Calculated properties

At the DFT (r2SCAN) level, Sr3InN3 in P63/m, #176 shows a static dielectric constant of 16.0.

According to r2SCAN and r2SCAN+rVV10, thallium gallium ditelluride in I4/mcm, #140 has a static dielectric constant of 31.5.

At the r2SCAN and r2SCAN+rVV10 level, caesium triiodide in Pnma, #62 shows a static dielectric constant of 7.2.

Experiment gives Sr2AlNbO6 (Fm-3m) a static permittivity of 25 (ceramic, microwave frequency). At the DFT (r2SCAN) level, double perovskite strontium aluminum niobate shows a static dielectric constant of 25.7.

At the DFT (r2SCAN) level, ThZr2F12 in C2/m, #12 shows a static dielectric constant of 11.1.

At the DFT (r2SCAN) level, wurtzite-derived cadmium germanium nitride shows a static dielectric constant of 11.4.

At the DFT (r2SCAN) level, CaTm2S4 in Pnma, #62 shows a static dielectric constant of 14.6.

Experimentally, VO2 (monoclinic, P21/c) has a static permittivity of 30 (low-temperature insulating phase, approximate). At the r2SCAN+U and HSE06 level, vanadium(IV) oxide in P-1, #2 shows a static dielectric constant of 11.3.